Crystal; Space group; Case; Method; Cell length a [angstrom]; c-axis lattice parameter [angstrom]; Average of the 3 shortest interatomic distances from the doping site [angstrom]; ΔV/V (per-atom volumes) [%]
Pb3BrI5; P3m1, trigonal; Te replacing I (TeI) (site 1 of 5), site fraction 1/20; rVV10; 4.563; 20.67; 3.158; -0.807